We ran RPBE on r²SCAN+rVV10 geometries on one Rh atom on suspended single-layer 1H-MoSe2 with a vacancy cluster of one Mo plus three nearest-neighbour Se atoms, cut from the top face (remark: the same calculation in r2SCAN+rVV10 missed its lab check) and found that its binding strength at the deepest site, measured from the isolated atom (positive if bound) is 5.76 eV, its E_TS − E_free atom for penetration through the sheet is -4.76 eV, its energy change from an adatom on the pristine sheet to the most stable site is -3.65 eV and its energy at the top of the pass-through path measured from the adatom state on the pristine monolayer is -2.65 eV.

We ran LAK on Rh3Bi2S2 (C2/m) (r2SCAN structure, axes c < b < a) and found that its resistivity-mean free path product ρλ in the constant-λ approximation (from the orientationally averaged conductivity) is 35.2 ×10⁻¹⁶ Ω m².

We ran CCSD(T)//ωB97X-D3(BJ) on gaseous BFBr (name: bromofluoroboron) and found that its adiabatic ionisation potential (AIP) is 7.68 eV.

When Si-Ge bond breaking by H2O, with assistance from H3PO4, in the water-solvated SiH2(GeH3)-GeH3 cluster model of SiGe (direct reaction in 1 M etchant without forming an adduct, 3 extra explicit solvent waters) is calculated with r²SCAN-D4/SMD//B3LYP-D4 (remark: this method missed its lab check; the change with temperature is unreliable; ωB97M-V's barriers for Ge and SiGe are far above those from measured etch rates), the log10 of the pseudo-first-order Eyring rate constant per bond in s⁻¹ at 80 °C and 1 mol/L etchant is -8.1 and the log10 of the pseudo-first-order Eyring rate constant per bond in s⁻¹ at 160 °C and 1 mol/L etchant is -6.0.

When the etch step *In + *OH + HF(g) → *In-F + H2O(g) (HF turning OH into H2O, with its F going to In) on amorphous InGaZnO4 with 6.9 OH per nm² (1.16 nm² cell) is calculated with HSE06-D3(BJ)//r²SCAN+rVV10 (remark: not checked against measurements; a higher saddle may lie on the way; one patch of a glass that a learned potential made; the saddle covers only a later part of the step; the surface is metastable, as it has a lower form), the activation energy from the initial state is 0.05 eV, the E_TS relative to the separated reactants is -0.95 eV and the highest overall barrier between any state and a later state, with the desorption step counted is 0.61 eV.

We ran r²SCAN+rVV10 on the reaction Hf* + 4 F* + SiCl4(g) → HfF3Cl(g) + SiFCl3(g) at the added Hf atom (originally bonded to 6 F) on HfF4(100) with one added HfF4 unit (1.52 nm² surface cell) (remark: this method missed its lab check on which materials etch) and found that its overall reaction energy per atom removed is 1.75 eV.

When a free-standing rutile (P42/mnm) TiO2(001) slab with 10 cation layers (cell: 2×2, cell area: 84 Å², NH3 uptake: 4 per face per cell) is calculated with r²SCAN+rVV10 (remark: not checked against measurements), the surface relaxation of the metal-layer spacing d_1,2 compared with the bulk crystal (first layer outermost, mean of both surfaces) is -32.6 %, the surface relaxation of the metal-layer spacing d_2,3 compared with the bulk crystal (first layer outermost, mean of both surfaces) is 28.9 %, the surface relaxation of the metal-layer spacing d_3,4 compared with the bulk crystal (first layer outermost, mean of both surfaces) is -22.2 %, the surface relaxation of the metal-layer spacing d_4,5 compared with the bulk crystal (first layer outermost, mean of both surfaces) is 21.6 % and the surface relaxation of the metal-layer spacing d_5,6 compared with the bulk crystal (first layer outermost, mean of both surfaces) is -19.5 %.

We ran HSE06 on r²SCAN geometries on an O atom (bonded to 1 In, 1 Ga and 2 Zn; 3.18 Å from the defect) at an O vacancy holding two H (charge +2; as one H on metal and a hydroxyl; the missing O was bonded to 1 In, 2 Ga and 1 Zn; nearest metals Zn at 1.8 Å, In at 2.0 Å, Ga at 2.4 Å, Ga at 2.8 Å and Ga at 3.2 Å) in amorphous In-Ga-Zn oxide (In:Ga:Zn = 1:2:1) (remark: such values missed their lab check; a learned potential made the glass; includes a lasting rearrangement of the glass) and found that its ¹⁷O quadrupole coupling constant (C_Q) is 2.76 MHz.